Calculated properties

compound  symmetry  system  functional  remark  result  lab value
NaBHfO4  I-4  -  EV93  -  hole eff. mass (directional harmonic avg.) 3.243 m_0  -
YRhPdZn  F-43m  -  HSE06  without LO-TO splitting  ω_max(Γ) 189 cm^-1  -
NiSn2  Fm-3m  -  r2SCAN  doubtful  D(E) averaged from about 0.4 eV below to about 0.4 eV above E_F 0.341 states/eV per atom  -
cubic titanium carbide  -  -1.5% uniaxial strain along [001]  r2SCAN  -  ρ(300 K) 11.5 μΩ-cm  unstrained TiC (Fm-3m): resistivity 51 μΩ cm (298 K)